Calculated properties

aluminum nitride (AlN) [P6_3mc], hexagonal wurtzite, hydrostatic expansion by RPBE -> hydrostatic tensile stress at a mean linear strain of 12% 31.6 GPa, hydrostatic tensile stress at a mean linear strain of 13% 32.0 GPa
Cu [Fm-3m], in hydrostatic tension by RPBE -> hydrostatic tensile stress at a mean linear strain of 12% 17.4 GPa, hydrostatic tensile stress at a mean linear strain of 14% 17.6 GPa, hydrostatic tensile stress at a mean linear strain of 16% 17.4 GPa, hydrostatic tensile stress at a mean linear strain of 18% 17.0 GPa
gallium(III) nitride (GaN) [P6_3mc], hexagonal wurtzite, hydrostatic expansion by RPBE -> hydrostatic tensile stress at a mean linear strain of 0.8% 3.65 GPa, hydrostatic tensile stress at a mean linear strain of 2% 8.38 GPa, hydrostatic tensile stress at a mean linear strain of 4% 14.5 GPa, hydrostatic tensile stress at a mean linear strain of 6% 18.9 GPa, hydrostatic tensile stress at a mean linear strain of 8% 21.8 GPa, hydrostatic tensile stress at a mean linear strain of 10% 23.6 GPa
tantalum metal (Ta) [Im-3m], under negative hydrostatic pressure by r²SCAN -> hydrostatic tensile stress at a mean linear strain of 0.8% 4.63 GPa, hydrostatic tensile stress at a mean linear strain of 2% 10.8 GPa, hydrostatic tensile stress at a mean linear strain of 4% 19.3 GPa, hydrostatic tensile stress at a mean linear strain of 6% 25.7 GPa
aluminum (Al) [Fm-3m], under negative hydrostatic pressure by RPBE -> hydrostatic tensile stress at a mean linear strain of 12% 11.2 GPa, hydrostatic tensile stress at a mean linear strain of 14% 11.3 GPa, hydrostatic tensile stress at a mean linear strain of 16% 11.2 GPa, hydrostatic tensile stress at a mean linear strain of 18% 11.0 GPa
MoSi2 [I4/mmm], C11b structure, in hydrostatic tension by RPBE -> hydrostatic tensile stress at a mean linear strain of 12% 29.7 GPa, hydrostatic tensile stress at a mean linear strain of 14% 28.9 GPa
germanium (Ge) [Fd-3m], under negative hydrostatic pressure by PBEsol -> hydrostatic tensile stress at a mean linear strain of 0.8% 1.50 GPa, hydrostatic tensile stress at a mean linear strain of 2% 3.45 GPa, hydrostatic tensile stress at a mean linear strain of 4% 5.96 GPa, hydrostatic tensile stress at a mean linear strain of 6% 7.74 GPa, hydrostatic tensile stress at a mean linear strain of 8% 8.94 GPa, hydrostatic tensile stress at a mean linear strain of 10% 9.70 GPa
titanium mononitride (TiN) [Fm-3m], under negative hydrostatic pressure by r²SCAN (remark: run without spin, though a magnetic state lies lower at the highest stress; past the first instability in r2SCAN) -> hydrostatic tensile stress at a mean linear strain of 18% 50.5 GPa, hydrostatic tensile stress at a mean linear strain of 20% 49.8 GPa, hydrostatic tensile stress at a mean linear strain of 22% 48.7 GPa
tantalum mononitride (TaN) [P-6m2], WC-type structure, in hydrostatic tension by PBEsol (remark: past the first instability in r2SCAN) -> hydrostatic tensile stress at a mean linear strain of 12% 58.0 GPa, hydrostatic tensile stress at a mean linear strain of 14% 59.3 GPa, hydrostatic tensile stress at a mean linear strain of 16% 59.5 GPa, hydrostatic tensile stress at a mean linear strain of 18% 58.8 GPa, hydrostatic tensile stress at a mean linear strain of 20% 57.5 GPa
Ru [P63/mmc], in hydrostatic tension by r²SCAN -> hydrostatic tensile stress at a mean linear strain of 0.8% 7.62 GPa, hydrostatic tensile stress at a mean linear strain of 2% 17.4 GPa, hydrostatic tensile stress at a mean linear strain of 4% 29.8 GPa, hydrostatic tensile stress at a mean linear strain of 6% 38.4 GPa, hydrostatic tensile stress at a mean linear strain of 8% 44.1 GPa
Si [Fd-3m], in hydrostatic tension by RPBE -> hydrostatic tensile stress at a mean linear strain of 0.8% 1.93 GPa, hydrostatic tensile stress at a mean linear strain of 2% 4.44 GPa, hydrostatic tensile stress at a mean linear strain of 4% 7.71 GPa, hydrostatic tensile stress at a mean linear strain of 6% 10.0 GPa, hydrostatic tensile stress at a mean linear strain of 8% 11.6 GPa, hydrostatic tensile stress at a mean linear strain of 10% 12.6 GPa
tungsten (W) [Im-3m], under negative hydrostatic pressure by RPBE (remark: past the first instability in r2SCAN) -> hydrostatic tensile stress at a mean linear strain of 12% 47.4 GPa, hydrostatic tensile stress at a mean linear strain of 14% 48.5 GPa, hydrostatic tensile stress at a mean linear strain of 16% 48.6 GPa, hydrostatic tensile stress at a mean linear strain of 18% 48.0 GPa, hydrostatic tensile stress at a mean linear strain of 20% 46.8 GPa
molybdenum (Mo) [Im-3m], under negative hydrostatic pressure by RPBE (remark: past the first instability in r2SCAN) -> hydrostatic tensile stress at a mean linear strain of 6% 29.7 GPa, hydrostatic tensile stress at a mean linear strain of 8% 34.6 GPa, hydrostatic tensile stress at a mean linear strain of 10% 37.8 GPa, hydrostatic tensile stress at a mean linear strain of 12% 39.7 GPa, hydrostatic tensile stress at a mean linear strain of 14% 40.5 GPa, hydrostatic tensile stress at a mean linear strain of 16% 40.6 GPa
tungsten disilicide (WSi2) [I4/mmm], C11b, triaxial tension, σ_1 = σ_2 = σ_3 by PBEsol (remark: past the first instability in r2SCAN) -> hydrostatic tensile stress at a mean linear strain of 10% 34.5 GPa, hydrostatic tensile stress at a mean linear strain of 12% 35.7 GPa, hydrostatic tensile stress at a mean linear strain of 14% 34.7 GPa
silicon dioxide (SiO2) [P3_121], α-quartz-type, under isotropic tensile stress by PBEsol -> hydrostatic tensile stress at a mean linear strain of 20% 23.9 GPa
indium(III) phosphide (InP) [F-43m], under negative hydrostatic pressure by RPBE -> hydrostatic tensile stress at a mean linear strain of 12% 7.89 GPa, hydrostatic tensile stress at a mean linear strain of 14% 7.95 GPa, hydrostatic tensile stress at a mean linear strain of 16% 7.86 GPa, hydrostatic tensile stress at a mean linear strain of 18% 7.65 GPa
C [Fd-3m], in hydrostatic tension by r²SCAN -> hydrostatic tensile stress at a mean linear strain of 12% 79.8 GPa, hydrostatic tensile stress at a mean linear strain of 14% 82.8 GPa, hydrostatic tensile stress at a mean linear strain of 16% 84.1 GPa, hydrostatic tensile stress at a mean linear strain of 18% 84.1 GPa, hydrostatic tensile stress at a mean linear strain of 20% 83.0 GPa, hydrostatic tensile stress at a mean linear strain of 22% 81.1 GPa